Computed values

crystal & symmetry & case & functional & remark & surface energy [J/m2] \\
\hline
ordered Sr₀.₁₂₅Ca₀.₈₇₅VO₂ & C2, #5 & (100) surface & DFT-r2SCAN & may be polar & 1.0 \\
TlBi₂Te₄ (thallium bismuth telluride) & R3̄m, #166 & (101̄4) surface & r2SCAN+rVV10 & - & 0.3 \\
Zr₂Nb₂C₃ (zirconium niobium carbide) & C2/m, #12 & (201) surface & DFT-r2SCAN & - & 2.4 \\
Ca₁₆MnSi₇O₃₂ & P1, #1 & (010) surface & DFT-r2SCAN & - & 0.9 \\
CoZnSb2 & P-3m1 & (11-20) surface, no spin & DFT-r2SCAN & - & 0.8 \\
Hf₁₄ZrWO₃₂ (hafnium zirconium tungsten oxide) & P1, #1 & (001) surface & DFT-r2SCAN & - & 1.6 \\
Mg₆Cu₁₆Si₇ (magnesium copper silicide) & Fm3̄m, #225 & (331) surface & DFT-r2SCAN & - & 1.3 \\
Ta₂WSn intermetallic & P4₂/mmc, #131 & (112) surface & DFT-r2SCAN & - & 2.5 \\
Zr₄Ni₂N (zirconium nickel nitride) & Fd3̄m, #227 & (100) surface, no spin & DFT-PBEsol & - & 2.2 \\
LiBa4Mo2N7 & P2/c & (110) surface & DFT-r2SCAN & - & 0.8 \\
PdGeTe4 & P2/m & (100) surface & r2SCAN+rVV10 & - & 0.3 \\
KPbBi & Imm2 & (001) surface & RPBE & - & 0.1 \\
MgNiGeO₄ & Pnma, #62 & (100) surface & r2SCAN+U & - & 1.2 \\
Ti₃V₂Ge₃ (titanium vanadium germanide) & P6₃/mcm, #193 & (101̄0) surface & r2SCAN+rVV10 & - & 2.4 \\
TlAl₇Si₁₆O₄₀(O₂)₄ & P1, #1 & (010) surface & r2SCAN+rVV10 & - & 0.1 \\
PtIn32As7P24 & Cmm2 & (010) surface & r2SCAN+rVV10 & - & 0.8 \\
SrAu2Se2 & I41/amd & (105) surface & DFT-r2SCAN & perhaps lowered by a distortion & 0.4 \\
maslovite (BiPtTe) & - & (110) surface & RPBE & - & 0.4 \\
ZnScGaO4 & Imma & (013) surface & DFT-r2SCAN & - & 1.4 \\
TaRu3 & P-6m2 & (20-21) surface & DFT-r2SCAN & - & 2.7 \\
ilmenite-type NaNbO₃ & R3̄, #148 & (101̄4) surface & r2SCAN+rVV10 & - & 0.7 \\
Nb₂W₃ intermetallic & I4/mmm, #139 & (215) surface & DFT-r2SCAN & - & 3.4 \\
NiRhAl₂ intermetallic & P4/mmm, #123 & (102) surface, no spin & DFT-r2SCAN & - & 1.8 \\
ZrSb & P213 & (201) surface & DFT-r2SCAN & - & 1.2 \\
CdIn₄As₄Se & R3m, #160 & (112̄3) surface & r2SCAN+rVV10 & - & 0.7 \\
Hf₄ZrC₄ (hafnium zirconium carbide) & Cm, #8 & (201) surface & DFT-r2SCAN & - & 2.4 \\
Cu₂MgSnTe₄ (copper magnesium tin telluride) & I4̄, #82 & (112) surface & DFT-r2SCAN & may be polar & 0.4 \\
VS₂I₂ & P1̄, #2 & (1̄11) surface & r2SCAN+D4 & - & 0.1 \\
Ga₂SnO₄ (gallium tin oxide) & Ama2, #40 & (100) surface & DFT-r2SCAN & - & 0.8 \\
RaNbO₂N & P4/mmm, #123 & (210) surface & r2SCAN+rVV10 & perhaps lowered by a distortion & 1.1 \\
Ni₂As (nickel arsenide) & Cmc2₁, #36 & (131) surface, no spin & DFT-r2SCAN & - & 1.2 \\
gamma-MoC & P-6m2 & (10-11) surface & DFT-r2SCAN & - & 3.5 \\